First-principles data

transition-state theory on HSE06-D3(BJ)//r2SCAN+rVV10 run on amorphous HfO2 with 6.7×10¹⁴ OH/cm², reaction O-H* + MoCl5 → O-MoCl4* + HCl at a full inhibitor layer of acetylacetone (enol) (bound by Hacac + OH* → C5H7O2* + H2O; 3.3 per nm²), surface cell area 1.19 nm², p = 10 Pa (remark: not checked against measurements; a product has no bond to the surface, and might desorb; a surface atom is drawn up, over an unknown barrier; from a constrained structure, not a true saddle; one patch of a glass that a learned potential made; with estimated vibrations) finished: log10 of the reverse rate constant in s⁻¹ (400 °C) = 2.5
transition-state theory on r2SCAN+rVV10 run on clean W(110) surface, reaction [C4H7O]* + MoF6 → F* + [C4H7O]MoF5* at a full inhibitor layer of butanal (bound by butanal → C4H7O* + ½ H2; 4.0 per nm²), surface cell area 1.48 nm², p = 10 Pa (remark: not checked against measurements; from a constrained structure, not a true saddle; the top may be a constrained point on the way into the layer; with estimated vibrations) finished: log10 of the reverse rate constant in s⁻¹ (400 °C) = 4.4
transition-state theory on r2SCAN+rVV10 run on GaN(0001) with θ(OH) = 0.75 and θ(H2O) = 0.25 per top-layer Ga atom, reaction O-H* + Hf(NMe2)4 → O-Hf(NMe2)3* + HNMe2 (with further changes of bonds; Hf(NMe2)4 = tetrakis(dimethylamido)hafnium), surface cell area 1.05 nm², p = 10 Pa (remark: this method missed its lab check on sticking probabilities; a lower path may exist; a lower, reacted state exists; other bonds change too; the polar slab has an unscreened field; the slab has a lower form) finished: log10 of the reverse rate constant in s⁻¹ (250 °C) = 0.0
transition-state theory on rev-vdW-DF2//r2SCAN+rVV10 run on TiN (100), bare, reaction MoO2(acac)2 → C10H13MoO6* + H* (by C-H scission, on the surface's metal atoms; MoO2(acac)2 = bis(acetylacetonato)dioxomolybdenum), surface cell area 1.78 nm², p = 10 Pa (remark: this method missed its lab check on sticking probabilities; crowded by its periodic images; with estimated vibrations) finished: log10 of the reverse rate constant in s⁻¹ (250 °C) = 4.8, log10 of the reaction probability per collision (250 °C) = 0.0